Calculated properties

With GGA-PBEsol, we obtain for diffusion of the Si vacancy along the Σ5 (310)[001] symmetric tilt grain boundary in fluorite NiSi2 (remark: not checked against measurements) an E_seg relative to the same defect in bulk NiSi2 (negative = bound) of 0.02 eV.
Calculations on diffusion of the Ni vacancy along the coincidence interface of Si-terminated NiSi2(111) with Ti-terminated TiN(111) (matched at 7:12 surface cells, rotated by 10.9°, TiN strained by -2.8% and -2.8%) with r²SCAN (remark: this method missed its lab check; an idealized interface) yield an E_seg relative to the same defect in bulk NiSi2 (negative = bound) of -0.40 eV.